- β-Ga2O3 [C2/m, no. 12], Zr–Be defect pair (Zr_Ga–Be_Ga), charge +1, spin 1/2, on the Ga site with 4 O at a mean 1.84 Å and the Ga site with 6 O at a mean 2.00 Å, about C1 symmetry, nucleus: Ga with 6 O at 1.91 to 2.11 Å, 2.11 Å from the atom with the most spin: r2SCAN on HSE06 geometries (remark: the isotropic part lacks core polarization; in a test radical the isotropic part was over 25% off the all-electron value) Fermi contact term for ⁶⁹Ga -46.3 MHz, axial hyperfine coupling constant b of ⁶⁹Ga (with A∥ = a + 2b) -1.11 MHz